Calculated properties

Q: What does scalar-relativistic CCSD(T) give for the beryllium–hafnium neutral-atom pair in isolation (energies in the center-of-mass system, classical scattering by the repulsive branch of the lowest state identified) (remark: not checked against measurements)?
A: The transport cross section at 100 eV is 2.36 Å², the transport cross section at 300 eV is 1.31 Å², the transport cross section at 1000 eV is 0.609 Å² and the transport cross section at 3000 eV is 0.269 Å².